{"compound": "MgAl2O4 spinel", "space_group": "Fd-3m", "system": "substitutional Ru impurity at the Al site, μi = μi(pure element) for every species", "method": "HSE06", "remark": "a hybrid suits this metal reservoir poorly; not checked against measurements", "formation energy with the Fermi level at midgap [eV]": 5.86, "favoured charge state with the Fermi energy at the middle of the band gap [e]": 0.00, "formation energy E_f of the defect with charge +2 for a Fermi level at the top of the valence band [eV]": 1.88, "formation energy E_f of the defect with charge +1 for a Fermi level at the top of the valence band [eV]": 3.08, "formation energy E_f of the defect with charge 0 for a Fermi level at the top of the valence band [eV]": 5.86, "formation energy E_f of the defect with charge -1 for a Fermi level at the top of the valence band [eV]": 10.28}
{"compound": "InAl3P4", "space_group": "P-43m", "system": "substitutional Br impurity at the P site, chemically ordered alloy, elemental reservoirs (Δμi = 0 for all species)", "method": "HSE06", "remark": "not checked against measurements", "formation energy with the Fermi level at midgap [eV]": 1.19, "favoured charge state with the Fermi energy at the middle of the band gap [e]": 2, "formation energy E_f of the defect with charge +2 for a Fermi level at the top of the valence band [eV]": -1.21, "formation energy E_f of the defect with charge +1 for a Fermi level at the top of the valence band [eV]": 0.70, "formation energy E_f of the defect with charge 0 for a Fermi level at the top of the valence band [eV]": 2.69}
{"compound": "GaAlSb2", "space_group": "P-4m2", "system": "substitutional W impurity at the Al site, chemically ordered alloy, elemental reservoirs (Δμi = 0 for all species)", "method": "rev-vdW-DF2 with HSE06 band edges", "remark": "not checked against measurements", "formation energy with the Fermi level at midgap [eV]": 4.10, "favoured charge state with the Fermi energy at the middle of the band gap [e]": 0.00}
{"compound": "Pb2ZrTiO6", "space_group": "R3m", "system": "H in an interstitial position, μi = μi(pure element) for every species", "method": "HSE06", "remark": "a lower state may be missing; not checked against measurements", "formation energy with the Fermi level at midgap [eV]": -0.10}
{"compound": "YAl3N4", "space_group": "Cm", "system": "K in an interstitial position, chemically ordered alloy, elemental reservoirs (Δμi = 0 for all species)", "method": "rev-vdW-DF2 with HSE06 band edges", "remark": "a lower state may be missing; not converged with the cell's size; not checked against measurements", "formation energy with the Fermi level at midgap [eV]": 3.36, "favoured charge state with the Fermi energy at the middle of the band gap [e]": 1}
{"compound": "Ge4SeS3", "space_group": "P-1", "system": "substitutional P impurity at the Ge site, ordered alloy, Wyckoff site 2i with 2 S and 1 Se neighbors at an average distance of 2.47 Å, chemical potentials of the pure elements", "method": "HSE06", "remark": "not checked against measurements", "formation energy with the Fermi level at midgap [eV]": 1.03, "favoured charge state with the Fermi energy at the middle of the band gap [e]": 1, "formation energy E_f of the defect with charge +1 for a Fermi level at the top of the valence band [eV]": 0.21, "formation energy E_f of the defect with charge -1 for a Fermi level at the top of the valence band [eV]": 2.30}
{"compound": "InAl3As4", "space_group": "P-43m", "system": "Ga on In's site, an ordered alloy, with the pure elements as reservoirs", "method": "rev-vdW-DF2 with HSE06 band edges", "remark": "not checked against measurements", "formation energy with the Fermi level at midgap [eV]": -0.40, "favoured charge state with the Fermi energy at the middle of the band gap [e]": 0.00}
{"compound": "zinc-blende ZnS", "space_group": "F-43m", "system": "B on Zn's site, with the pure elements as reservoirs", "method": "HSE06", "remark": "not checked against measurements", "formation energy with the Fermi level at midgap [eV]": 2.20, "favoured charge state with the Fermi energy at the middle of the band gap [e]": 1, "formation energy E_f of the defect with charge +1 for a Fermi level at the top of the valence band [eV]": 0.51, "formation energy E_f of the defect with charge 0 for a Fermi level at the top of the valence band [eV]": 3.69, "formation energy E_f of the defect with charge -1 for a Fermi level at the top of the valence band [eV]": 6.95}